- orthorhombic CoIrSb$_6$ (Pmmn): HSE06 theoretical least direct gap 0.61 eV, theoretical band gap with spin-orbit coupling 0.58 eV
- orthorhombic B$_2$O$_3$ (Pbcn): HSEsol theoretical least direct gap 10.81 eV, density 3.14 g/cm³, energy above competing phases 12 meV/atom [observed: B2O3 (amorphous): density 1.844 g/cm³ (298 K, glass, 18-25 C)]
- rhombohedral MgSi(BO$_3$)$_2$ (R$\bar{3}$): HSE06 theoretical least direct gap 8.05 eV
- tetragonal ZnFeS$_2$ (P$\bar{4}$m2): HSE06 theoretical least direct gap 2.97 eV